Calculated properties

formula	space group	case	method	remark	result
TaN	#187	In(N) center	PBEsol on r²SCAN geometries	not checked against measurements; may not be converged with the cell's size	In impurity formation energy, referenced to bulk In and N2 13.44 eV
Pd2Si	#189	Ge(Pd) center, most stable of the symmetry-inequivalent sites	RPBE on r²SCAN geometries	not checked against measurements	Ge impurity formation energy, referenced to bulk Ge and bulk Pd 1.68 eV
Ti2N	P42/mnm	interstitial Re	r²SCAN	not checked against measurements; a lower, disordered structure isn't counted	solution energy of Re relative to bulk Re 6.02 eV
OsAl	#221	Ni(Os) center, chemical-potential range limited by precipitation of the pure elements or by vacancies forming spontaneously, without other compounds as competing phases	PBEsol on r²SCAN geometries	not checked against measurements	dissolution energy of Ni from bulk Ni (Os-rich) -0.59 eV; dissolution energy of Ni from bulk Ni (Al-rich) -1.30 eV
RhSi	#62	Ti(Rh) center	PBEsol on r²SCAN geometries	not checked against measurements	Ti impurity formation energy, referenced to bulk Ti and bulk Rh 1.09 eV
an extra Ag atom in amorphous SiO2 of ordinary density, built by bond switching	-	charge -1, Fermi level at mid-gap, mean over cells' lowest sites	DD-PBE0 on r²SCAN geometries	not checked against measurements; the glass is a bond-switching model	solution energy (atomic Ag reference) 2.80 eV
MoP	#187	Pd(i) center	r²SCAN	not checked against measurements	solution energy of Pd relative to bulk Pd 5.12 eV
IrO2	#136	P(i) center, ground-state interstitial configuration, 3 O nearest neighbours of P, Ir host atoms displaced from ideal positions, μ_P from P2 gas	r²SCAN+rVV10 on rescaled r²SCAN geometries	not checked against measurements	solution energy E_sol excluding zero-point energy 0.63 eV; energy of solution corrected for zero-point vibrations using r2SCAN frequencies 0.72 eV
RuTi	Pm-3m	Ga on Ru's site, rich limits set by the pure elements or spontaneous vacancies, ignoring other compounds	optB86b-vdW on r²SCAN geometries	not checked against measurements	dissolution energy of Ga from bulk Ga (Ru-rich) 0.99 eV; dissolution energy of Ga from bulk Ga (Ti-rich) -0.53 eV
Ni3Si	#221	V_Ni–Cl complex, relative to the vacancy-free host, Cl adjacent to 4 Ni and 4 Si, HCl as Cl source and H2 as by-product, pure Ni as reservoir for the removed Ni	RPBE on rescaled r²SCAN geometries	not checked against measurements	solution energy E_sol excluding zero-point energy 4.82 eV; energy of solution corrected for zero-point vibrations using r2SCAN frequencies 4.83 eV
IrAl	#221	Sn(Ir) center	r²SCAN	not checked against measurements; the ideal crystal is unstable in this method; may not be converged with the cell's size	Sn impurity formation energy, referenced to bulk Sn and bulk Ir 5.02 eV
ScAl	#221	Mn(Sc) center	optB86b-vdW on r²SCAN geometries	not checked against measurements	Mn impurity formation energy, referenced to bulk Mn and bulk Sc 1.14 eV
Nb2N	P-31m	K on Nb's site	r²SCAN	not checked against measurements	K impurity formation energy, referenced to bulk K and bulk Nb 5.28 eV
interstitial W impurity in hydrogenated silicon carbonitride dielectric (amorphous SiCN:H, [H] = 21 at.%)	-	charge state 0, averaged over the lowest-energy site in each cell	PBEsol on r²SCAN geometries	not checked against measurements; the glass is a bond-switching model; the guest binds to a flaw of the glass in some cells; the glass settled further in some cells	solution energy relative to bulk W 1.26 eV; solution energy (atomic W reference) -7.88 eV
Ta	#229	Ar(i) center, preferred site, Ar with 6 neighboring Ta, referenced to gas-phase Ar	r²SCAN+rVV10 on rescaled r²SCAN geometries	not checked against measurements	solution energy E_sol excluding zero-point energy 8.46 eV; energy of solution corrected for zero-point vibrations using r2SCAN frequencies 8.52 eV
Ti2CN	#141	Na(i) center, chemically ordered alloy	optB86b-vdW on r²SCAN geometries	not checked against measurements	solution energy of Na relative to bulk Na 9.72 eV
NiSi2	#225	Ta(Ni) center, chemical-potential range limited by precipitation of the pure elements or by vacancies forming spontaneously, without other compounds as competing phases	PBEsol on r²SCAN geometries	not checked against measurements	dissolution energy of Ta from bulk Ta (Ni-rich) 2.97 eV; dissolution energy of Ta from bulk Ta (Si-rich) 1.62 eV
HfC	#225	Ca(Hf) center, chemical-potential range limited by precipitation of the pure elements or by vacancies forming spontaneously, without other compounds as competing phases	PBEsol on r²SCAN geometries	not checked against measurements	dissolution energy of Ca from bulk Ca (Hf-rich) 3.74 eV; dissolution energy of Ca from bulk Ca (C-rich) 2.52 eV